First-principles data

compound  space group  system  method  bulk modulus B [GPa]
Co2Cu3Pt3  Pm  -  EAM (force field)  182
Ga2Ba3O6  No. 167  -  SevenNet-0+D3(BJ) (machine-learned potential)  54
TiMnSb2  No. 164  -  HSE12  68
PdCaGe  No. 14  in the CaPdSi lattice  DFT-PBEsol  86
SnIn3Pt4  No. 139  -  DFT (r2SCAN)  152
TaVNi8  Pmmm  -  SevenNet-l3i5 (machine-learned potential)  198
HfZr7C4O  R3m  -  MACE-MPA-0 (machine-learned potential)  152
Fe3IrN  Pm-3m  -  PET-OMat-S (machine-learned potential)  161
GaCo2Ta  No. 123  -  PET-OMat-S (machine-learned potential)  181
Ga3Ti5  No. 65  -  DFT (r2SCAN)  125
Fe3Ta  No. 225  -  PET-OMat-S (machine-learned potential)  176
NaTbO2  Imma  -  SevenNet-0 (machine-learned potential)  103